First-principles data

Within r2SCAN+rVV10, RbCdRhBr6 (space group P312) is found to have a computed direct band gap of 2.05 eV.

ZnH$_{2}$C$_{4}$O$_{4}$ (space group C2/c) was studied in DFT (r2SCAN), where its computed direct band gap equals 3.48 eV.

Within hybrid DFT (HSE06), AgScSnS$_{4}$ (space group Imma) is found to have a computed direct band gap of 0.92 eV, a computed band gap including spin-orbit coupling of 0.91 eV and a computed minimum direct band gap with spin-orbit coupling of 0.92 eV.

Ag$_{2}$Hg$_{7}$P$_{8}$I$_{6}$ (space group C2/m) was studied in hybrid DFT (HSE06), where its computed direct band gap equals 1.51 eV, its computed band gap including spin-orbit coupling equals 1.41 eV and its computed minimum direct band gap with spin-orbit coupling equals 1.46 eV.

Na3GdCl6 (space group R3) was studied in hybrid DFT (HSE06), where its computed direct band gap equals 6.59 eV.

Ba$_{2}$RuIrO$_{6}$ (space group R$\bar{3}$m) was studied in DFT (r2SCAN), where its computed direct band gap equals 0.63 eV and its computed band gap including spin-orbit coupling equals 0.40 eV.

Cs$_{2}$NaNdF$_{6}$ (space group Fm$\bar{3}$m) was studied in DFT (r2SCAN) (remark: 4f levels left out), where its computed direct band gap equals 7.80 eV.

Within hybrid DFT (HSE06), HoOCl (space group P4/nmm) (remark: 4f levels left out) is found to have a computed direct band gap of 6.58 eV.

Cl₆CsTl₂U (space group No. 146) was studied in hybrid DFT (HSE06), where its computed direct band gap equals 2.88 eV.

SrSn$_{3}$O$_{4}$ (space group P$\bar{6}$2c) was studied in hybrid DFT (HSE06), where its computed direct band gap equals 2.35 eV, its computed band gap including spin-orbit coupling equals 2.34 eV and its computed minimum direct band gap with spin-orbit coupling equals 2.34 eV.

C$_{15}$H$_{15}$NO$_{3}$S (space group P$\bar{1}$) was studied in hybrid DFT (HSE06), where its computed direct band gap equals 4.77 eV and its computed band gap including spin-orbit coupling equals 4.77 eV.

Within r2SCAN+rVV10, Cs2Y2SeS3 (space group P3m1) is found to have a computed direct band gap of 2.91 eV.

Within hybrid DFT (HSE06), Lu$_{2}$(CN$_{2}$)$_{3}$ (space group R32) is found to have a computed direct band gap of 5.00 eV and a computed band gap including spin-orbit coupling of 4.90 eV.

Within GW (G0W0@r2SCAN), GeSeS (space group P21/c) is found to have a computed direct band gap of 3.44 eV, a Z(VBM) of 0.76, a quasiparticle weight at the conduction band minimum of 0.78, a computed band gap including spin-orbit coupling of 3.08 eV and a computed minimum direct band gap with spin-orbit coupling of 3.44 eV.

hexagonal Lu$_{2}$O$_{3}$ was studied in hybrid DFT (HSE06), where its computed direct band gap equals 5.53 eV and its computed band gap including spin-orbit coupling equals 5.46 eV. Measurements on Lu2O3 (Ia-3) find a band gap of 5.5 eV.

Mg3ZnS4 (space group P-43m) was studied in hybrid DFT (HSE06), where its computed direct band gap equals 4.10 eV and its computed band gap including spin-orbit coupling equals 4.07 eV.